We ran rev-vdW-DF2 on surface decomposition of SiCl2F2* to SiCl2F* + F* on the Si termination of Mo3Si(110) (remark: not checked against measurements) and found that its reaction energy for separately adsorbed reactants and products is -0.82 eV.

When Mo3Al (#223) (0.2 at% Mo above stoichiometry) is calculated with PBEsol + transition-state theory with r2SCAN vibrations (remark: the same calculation in r2SCAN missed its lab check on diffusion in compounds; a lower path may exist), the E_a of the net-transport (non-tracer) diffusivity of Mo at 300 °C is 5.14 eV, the log₁₀(D / cm² s⁻¹) for net Mo transport at 100 °C (non-tracer) is -69.3, the log₁₀(D / cm² s⁻¹) for net Mo transport at 300 °C (non-tracer) is -45.1 and the log₁₀(D / cm² s⁻¹) for net Mo transport at 400 °C (non-tracer) is -38.4.

We ran rev-vdW-DF2 on F(ads) on tetragonal MoSi2(112), Si-terminated and found that its shortest F–Si bond length between adsorbate and surface is 1.63 angstrom.

We ran PBEsol on tetragonal (P42/nmc) ZrO2:Er with Er at a cation-site fraction of 12.5% and compensating V_O at an O-site fraction of 3.12% (0 GPa, Zr28Er4O62 quasirandom supercell, single configuration) (remark: not checked against measurements) and found that its orientationally averaged ε_∞ is 5.41.

When the gas-phase reaction HfCl(OiPr)3 → HfCl(OiPr)2 + OiPr is calculated with a collision-limit estimate on CCSD(T)//PBE0-D3(BJ) (remark: not checked against measurements), the log10 of the upper limit to the high-pressure-limit rate constant (s⁻¹) at 200 °C is -37.5, the log10 of the upper limit to the high-pressure-limit rate constant (s⁻¹) at 300 °C is -27.4 and the log10 of the upper limit to the high-pressure-limit rate constant (s⁻¹) at 400 °C is -20.3.

We ran transition-state theory on optB88-vdW//r2SCAN+rVV10 on the reaction O-H* + Ru(tmm)(CO)3 → O-Ru(CO)3(tmm·H)* (Ru(tmm)(CO)3 = tricarbonyl(trimethylenemethane)ruthenium) at a full inhibitor layer of trimethoxy(propyl)silane (bound by Si(nPr)(OMe)3 + H* → SiC5H13O2* + CH4O; 1.8 per nm²) on O-terminated TiN(111) with 1 ML O on the sites of the next N layer and H on 1/3 of the O atoms (1.62 nm² supercell, gas pressure 10 Pa) (remark: not checked against measurements; from a constrained structure, not a true saddle; with estimated vibrations) and found that its log10 of the surface reaction rate constant relative to the adsorbed state, k in s⁻¹, T = 250 °C is -2.5.

We ran r2SCAN + a Boltzmann size-effect model on Zr2Si (#140) ((111) surface orientation, in-plane transport direction orthogonal to [10-1], no grain boundaries, purely diffuse surface scattering) (remark: not checked against measurements; its bulk resistivity comes from a calculation that missed its lab check) and found that its resistivity of a 5 nm wide square wire at 295 K is 84.7 μΩ-cm, its resistivity of a 10 nm wide square wire at 295 K is 55.9 μΩ-cm and its resistivity of a 20 nm wide square wire at 295 K is 41.4 μΩ-cm.

When the reaction Mo(cht)(CO)3 → Mo(cht)(CO)2* + CO (Mo(cht)(CO)3 = tricarbonyl(cycloheptatriene)molybdenum) at a full inhibitor layer of butylphosphonic acid (bound by BuPO3H2 + OH* → PC4H10O3* + H2O; 3.4 per nm²), less one molecule per cell, on a-SiO2 with an OH site density of 4.1 sites/nm² (1.45 nm² supercell, gas pressure 10 Pa) is calculated with transition-state theory on optB88-vdW//r2SCAN+rVV10 (remark: not checked against measurements; a spectator ligand has slipped on or left its metal; from a constrained structure, not a true saddle; one patch of a glass that a learned potential made; the slab has a lower form; with estimated vibrations), the common logarithm of the net per-site reaction rate in s⁻¹ at 150 °C, competition from other reactions ignored is -15.5, the common logarithm of the net per-site reaction rate in s⁻¹ at 250 °C, competition from other reactions ignored is -12.8 and the common logarithm of the net per-site reaction rate in s⁻¹ at 350 °C, competition from other reactions ignored is -10.9.